formula  symmetry  method  remark  ΔE_mix vs. I-42m KLaZr2O6 and I-42m KLaTi2O6 [meV atom⁻¹]
KLaZrTiO6  I-4  r2SCAN  doubtful: the cell and its end members may not have kept one structure  9.767